An O atom (bonded to 2 In and 2 Zn; 3.37 Å from the defect) at an O vacancy holding two H (charge +2; as one H on metal and a hydroxyl; the missing O was bonded to 1 In and 2 Zn; nearest metals Zn at 1.7 Å, In at 2.1 Å, Zn at 2.5 Å, In at 3.4 Å and In at 3.5 Å) in amorphous In-Zn oxide (In:Zn = 2:1) was studied in LAK on r2SCAN geometries (remark: such values missed their lab check; a learned potential made the glass), where its quadrupole coupling C_Q of ¹⁷O equals 1.79 MHz.
Within r2SCAN+rVV10//rev-vdW-DF2, the reaction cyclo[CCHCH2CH2CHCHCH2CH]* → cyclo[CCH2CH2CHCCHCH2CH]* + H* on Pt(111) (remark: the same calculation in rev-vdW-DF2 missed its lab check) is found to have an activation barrier from the adsorbed reactant of 0.47 eV.
A surface O atom (bonded to H and Zn, and to In of the adsorbate; 0.5 Å above the adsorbate-free surface's top heavy atom) beside the adsorbed product of the step O-H* + In(acac)3 → O-In(acac)2* + Hacac on hydroxylated wurtzite ZnO(0001), with 5.6 bridging OH per nm² (coverage 0.92 per nm²) was studied in PBEsol ΔSCF on r2SCAN+rVV10 geometries (remark: its lab check passed, but had no case like this; the slab has an unscreened polarization field; the slab's own field lowers the top's lines by roughly 0.2 eV against the substrate's; the product may have lower forms), where its core-level O 1s binding energy (from the vacuum level of the adsorbate-free surface, calibrated to one measured line) equals 534.69 eV and its core-level O 1s binding-energy shift (relative to the substrate's own line) equals 1.17 eV.
Within PBEsol on HSE06 geometries, a Co_Zr center in monoclinic zirconium oxide in #14 (charge -1, spin 2, about C1 symmetry, nucleus: O with 1 Co at 1.89 Å and 2 Zr at 2.06 to 2.16 Å, 1.89 Å from the atom with the most spin) is found to have an isotropic ¹⁷O hyperfine coupling a of -16.9 MHz, an axial ¹⁷O hyperfine coupling b (A∥ = a + 2b) of -3.31 MHz, a quadrupole coupling eQVzz/h of ¹⁷O of -1.86 MHz and a net spin on the atom (in its Voronoi cell) of 0.246 electrons.